DFT (LDA) predicts that VCrPt6 (P4/mmm) (+0.75% biaxial strain in the (001) plane) has a calculated band gap of 0.00 eV.
vdW-DF3-opt1 gives Ta2WTiSe8 (P-6m2) a density of states within about 0.4 eV of the Fermi level of 0.486 states/eV per atom.
PET-OMat-S (machine-learned potential) predicts that Ga12Mo (Im-3) has a lowest optical phonon at the zone centre (negative if imaginary) of 24.92 cm⁻¹.
PET-OMat-S (machine-learned potential) predicts that MnHf6As2 (P-62m) (remark: without LO-TO splitting) has a highest zone-center phonon frequency of 228 cm-1.